Computed values

Sc4SeS3 [Pm-3m] by DFT-r2SCAN → σ_abs/V for a small spherical nanoparticle in water at λ = 400–700 nm 53 μm²/μm³, σ_abs/V for a small spherical nanoparticle in water at λ = 700–1350 nm 4.4 μm²/μm³
Rb3K2BaBr6 [C2/m] by r2SCAN+rVV10 → σ_abs/V for a small spherical nanoparticle in water at λ = 400–700 nm 2.0 μm²/μm³, σ_abs/V for a small spherical nanoparticle in water at λ = 700–1350 nm 11 μm²/μm³
Mg6RhPd2 [P-3m1] by DFT-r2SCAN → σ_abs/V for a small spherical nanoparticle in water at λ = 400–700 nm 23 μm²/μm³, σ_abs/V for a small spherical nanoparticle in water at λ = 700–1350 nm 4.3 μm²/μm³
Ca2Ni3RuGe4 [P-4m2] by DFT-r2SCAN → σ_abs/V for a small spherical nanoparticle in water at λ = 400–700 nm 24 μm²/μm³, σ_abs/V for a small spherical nanoparticle in water at λ = 700–1350 nm 4.5 μm²/μm³
Mg5Ag2Ga5 [C2/m] by DFT-r2SCAN → σ_abs/V for a small spherical nanoparticle in water at λ = 400–700 nm 9.4 μm²/μm³, σ_abs/V for a small spherical nanoparticle in water at λ = 700–1350 nm 3.2 μm²/μm³
Sr2Ag4SnBi3 [P-4m2] by r2SCAN+rVV10 → σ_abs/V for a small spherical nanoparticle in water at λ = 400–700 nm 16 μm²/μm³, σ_abs/V for a small spherical nanoparticle in water at λ = 700–1350 nm 8.6 μm²/μm³
Sc2NbZn6 [P6/mmm] by DFT-r2SCAN → σ_abs/V for a small spherical nanoparticle in water at λ = 400–700 nm 18 μm²/μm³, σ_abs/V for a small spherical nanoparticle in water at λ = 700–1350 nm 6.1 μm²/μm³
TiV5Mo4 [P4/mmm] by DFT-r2SCAN → σ_abs/V for a small spherical nanoparticle in water at λ = 400–700 nm 11 μm²/μm³, σ_abs/V for a small spherical nanoparticle in water at λ = 700–1350 nm 4.0 μm²/μm³
CuPtTe4 [P2/m] by r2SCAN+rVV10 → σ_abs/V for a small spherical nanoparticle in water at λ = 400–700 nm 18 μm²/μm³, σ_abs/V for a small spherical nanoparticle in water at λ = 700–1350 nm 5.8 μm²/μm³
GdRh5 [P6/mmm] by DFT-r2SCAN → σ_abs/V for a small spherical nanoparticle in water at λ = 400–700 nm 12 μm²/μm³, σ_abs/V for a small spherical nanoparticle in water at λ = 700–1350 nm 3.1 μm²/μm³
Zr6InGa [Pm-3] by DFT-r2SCAN → σ_abs/V for a small spherical nanoparticle in water at λ = 400–700 nm 16 μm²/μm³, σ_abs/V for a small spherical nanoparticle in water at λ = 700–1350 nm 4.1 μm²/μm³
pyrite-type IrO2 by DFT-r2SCAN → σ_abs/V for a small spherical nanoparticle in water at λ = 400–700 nm 16 μm²/μm³, σ_abs/V for a small spherical nanoparticle in water at λ = 700–1350 nm 13 μm²/μm³
Sc4InGaO [Cmcm] by DFT-r2SCAN → σ_abs/V for a small spherical nanoparticle in water at λ = 400–700 nm 20 μm²/μm³, σ_abs/V for a small spherical nanoparticle in water at λ = 700–1350 nm 5.1 μm²/μm³
Sb3O2S2 [C2/m] by r2SCAN+rVV10 → σ_abs/V for a small spherical nanoparticle in water at λ = 400–700 nm 6.6 μm²/μm³, σ_abs/V for a small spherical nanoparticle in water at λ = 700–1350 nm 6.2 μm²/μm³
KV4O10 [Cmcm] by r2SCAN+U → σ_abs/V for a small spherical nanoparticle in water at λ = 400–700 nm 3.2 μm²/μm³, σ_abs/V for a small spherical nanoparticle in water at λ = 700–1350 nm 3.9 μm²/μm³
TiNi12Ge3 [P4/mmm] by DFT-r2SCAN → σ_abs/V for a small spherical nanoparticle in water at λ = 400–700 nm 14 μm²/μm³, σ_abs/V for a small spherical nanoparticle in water at λ = 700–1350 nm 2.4 μm²/μm³
LaAgGa3 [I4mm] by DFT-r2SCAN → σ_abs/V for a small spherical nanoparticle in water at λ = 400–700 nm 13 μm²/μm³, σ_abs/V for a small spherical nanoparticle in water at λ = 700–1350 nm 4.5 μm²/μm³
Ag4Au3In [Immm] by DFT-r2SCAN → σ_abs/V for a small spherical nanoparticle in water at λ = 400–700 nm 29 μm²/μm³, σ_abs/V for a small spherical nanoparticle in water at λ = 700–1350 nm 1.2 μm²/μm³
Ca2Pd6As2P3 [I4/mmm] by DFT-r2SCAN → σ_abs/V for a small spherical nanoparticle in water at λ = 400–700 nm 21 μm²/μm³, σ_abs/V for a small spherical nanoparticle in water at λ = 700–1350 nm 9.4 μm²/μm³
Mg4IrAu2 [R-3m] by DFT-r2SCAN → σ_abs/V for a small spherical nanoparticle in water at λ = 400–700 nm 17 μm²/μm³, σ_abs/V for a small spherical nanoparticle in water at λ = 700–1350 nm 6.4 μm²/μm³
Ca2Ta2O6F [Fd-3m] by DFT-r2SCAN → σ_abs/V for a small spherical nanoparticle in water at λ = 400–700 nm 0.77 μm²/μm³, σ_abs/V for a small spherical nanoparticle in water at λ = 700–1350 nm 1.0 μm²/μm³
TiFeZn [I4mm] by DFT-r2SCAN → σ_abs/V for a small spherical nanoparticle in water at λ = 400–700 nm 12 μm²/μm³, σ_abs/V for a small spherical nanoparticle in water at λ = 700–1350 nm 5.1 μm²/μm³
Pd3Pt4Cu [C2/m] by DFT-r2SCAN → σ_abs/V for a small spherical nanoparticle in water at λ = 400–700 nm 13 μm²/μm³, σ_abs/V for a small spherical nanoparticle in water at λ = 700–1350 nm 2.3 μm²/μm³
PdAuSn2 [P-3m1] by DFT-r2SCAN → σ_abs/V for a small spherical nanoparticle in water at λ = 400–700 nm 16 μm²/μm³, σ_abs/V for a small spherical nanoparticle in water at λ = 700–1350 nm 3.9 μm²/μm³